## quartz-type GeO2, point defect Al_Ge, charge +1, spin 1, about C2 symmetry, nucleus: Ge with 4 O at 1.71 to 1.86 Å, 1.86 Å from the atom with the most spin, mean of 2 alike
HSE results
e²qQ/h of ⁷³Ge: -59.2 MHz
η: 0.19
atomic spin population (Voronoi partitioning): -0.011 electrons
atomic s spin population ρs (PAW sphere): -0.004 electrons
p contribution to the site's PAW-sphere spin magnetisation: -0.012 electrons